Calculated properties

PBEsol+DMFT predicts that Co4AlIn2Ge (cobalt aluminum indium germanide) (Pmmm) (+3% biaxial strain in the (001) plane) has a max. long-lived d moment (PM state) of 0.419 μ_B, a largest equal-time local magnetic moment of any d shell of 1.418 μ_B and a quasiparticle mass enhancement of 1.775.

PET-OMAD-S+D3(BJ) (machine-learned potential) gives chalcopyrite CuBSe2 an average volume per atom of 16.1 A^3/atom.

optB88-vdW predicts that ZrSeS4 (P2/m) has an average volume per atom of 22.3 A^3/atom.

GGA-PBEsol gives ordered NbW0.5Mo0.5 (P4/mmm) a Debye characteristic temperature from elastic data of 355.9 K.

GGA-PBEsol gives In2Al3PAs4 (I-4m2) (remark: without LO-TO splitting) an ω_max(Γ) of 402 cm-1.

HSE06 hybrid DFT predicts that VNbC2 (vanadium niobium carbide) (Pmm2) has a density of states N(E) averaged over approximately EF ± 0.2 eV of 0.553 states/eV per atom and a Fermi velocity averaged over the Fermi surface of 3.482 10⁵ m/s.

HSE06 hybrid DFT gives HfSi4C5 (P3m1) (remark: doubtful: it includes the strain energy of another functional's geometry) an E_form of -0.16 eV atom⁻¹.

HSE06 hybrid DFT gives In4AlGaP4Sb2 (P1) (on the lattice of In4AlGaAs4Sb2) a calculated lowest direct band-gap energy E_dir of 0.446 eV.

GGA-PBEsol predicts that Co2NiGe2 (cobalt nickel germanide) (R3m) (at 12 GPa) (remark: without LO-TO splitting) has an ω_max(Γ) of 302 cm-1.

HSE06 hybrid DFT gives Ta2NbCN2 (Cm) a calculated band gap of 0.00 eV.

HSE06 hybrid DFT predicts that NaK2Rb2F5 (C2/m) has a calculated lowest direct band-gap energy E_dir of 7.919 eV.

HSE06 hybrid DFT predicts that TiPtCoAl (F-43m) (remark: not the ground state; without LO-TO splitting) has an ω_max(Γ) of 306 cm-1.

PBEsol+D3(BJ) predicts that Ba2Ca2ZnCdS6 (Amm2) (remark: doubtful: it includes the strain energy of another functional's geometry) has an E_form of -1.78 eV atom⁻¹.

GGA-PBEsol gives TaVN2 (tantalum vanadium nitride) (P321) a C33 of 677.4 GPa, a C44 of 185.0 GPa, a polycrystalline Poisson's ratio ν (Hill average) of 0.260, a longitudinal wave velocity of the polycrystalline aggregate of 7.261 km/s, a polycrystalline shear wave velocity of 4.134 km/s and a Debye characteristic temperature from elastic data of 630.2 K.

HSE06 hybrid DFT gives Sn3CSi2 (Imm2) an average volume per atom of 24.5 A^3/atom.

optB88-vdW gives L1₂-ordered Pd3Ag (remark: doubtful) a Fermi velocity averaged over the Fermi surface of 2.946 10⁵ m/s.